{"formula": "HgCd2S3", "sg": "Cc, no. 9", "case": "S-on-Cd antisite, under growth conditions most conducive to the defect, on the 4a site at (0.0, 0.25, 0.5)", "xc": "r2SCAN+rVV10 with HSE06 band edges", "remark": "further charges may be stable", "E_form (E_F at midgap) [eV]": 1.93}